We ran DFT-HSE06 on the (100) surface of Ca2MgSi2O7 in P-421m (ending in O over Ca, from the bulk band edges) and found that its valence band maximum below the vacuum level is 8.48 eV. When the C9H7NaO7(111) surface in P-1, triclinic (top layer H, then H (out of HO), NaC2, O (out of HO) and O, from the bulk band edges) is calculated with DFT-HSE06, the valence band maximum below the vacuum level is 6.67 eV. We ran DFT-HSE06 on the (001) surface of C8H4O4Sn in C2 (ending in H over H and C, from the bulk band edges) and found that its valence band maximum below the vacuum level is 5.62 eV. When the (010) surface of YAsP4 in P21/m (ending in half a plane of YAs over P, from the bulk band edges) is calculated with DFT-HSE06, the valence band maximum below the vacuum level is 5.36 eV. When the BaBiO4B(100) surface in Pnma, orthorhombic (top layer BiO3B, then O, from the bulk band edges) is calculated with DFT-r2SCAN, the valence band maximum below the vacuum level is 6.62 eV. We ran DFT-HSE06 on the monoclinic double perovskite NbScSr2O6(001) surface (top layer 2 O, then ScNb, from the bulk band edges) and found that its valence band maximum below the vacuum level is 6.83 eV. We ran DFT-HSE06 on the ZnLi2SiO4(010) surface in Pmn21, orthorhombic (top layer Li2O2, then ZnSiO, from the bulk band edges) and found that its valence band maximum below the vacuum level is 7.24 eV. We ran DFT-HSE06 on the MoBi14O24(1-11) surface in P1, triclinic (top layer BiO, then Bi2O2, from the bulk band edges) and found that its valence band maximum below the vacuum level is 5.83 eV. When the NiNaK2F6(110) surface in I4/mmm, tetragonal (top layer NaNiF4, then F, from the bulk band edges) is calculated with r²SCAN+U, the valence band maximum below the vacuum level is 6.74 eV. We ran DFT-r2SCAN on the HgCuAgSiSe4(103) surface in I-4, tetragonal (top layer Ag, then Se, from the bulk band edges) and found that its valence band maximum below the vacuum level is 5.28 eV. When the Cs2TeO4(001) surface in Pnma, orthorhombic (top layer O, then CsTeO, from the bulk band edges) is calculated with DFT-HSE06, the valence band maximum below the vacuum level is 8.09 eV. When the C2H3CuN4S(001) surface in P21/c, monoclinic (top layer a half-occupied layer of N, then H, from the bulk band edges) is calculated with r²SCAN+rVV10, the valence band maximum below the vacuum level is 5.68 eV. When the ordered In0.5Al0.5N(010) surface in Pmc21, orthorhombic (top layer InN, then Al, from the bulk band edges) is calculated with DFT-HSE06, the valence band maximum below the vacuum level is 5.86 eV. We ran r²SCAN+U on the (100) surface of Ti3O5 in P2/c (ending in half a plane of O over O and Ti, from the bulk band edges) and found that its valence band maximum below the vacuum level is 4.48 eV. We ran DFT-r2SCAN on the alpha-W2GdKO8(11-2) surface (top layer 2 O, then O, from the bulk band edges) and found that its valence band maximum below the vacuum level is 7.45 eV. When the Sn3Ca9O2(10-10) surface in P-3m1, trigonal (top layer a half-occupied layer of Ca, then CaSnO, 2 Ca and CaSn, from the bulk band edges) is calculated with DFT-HSE06, the valence band maximum below the vacuum level is 2.39 eV.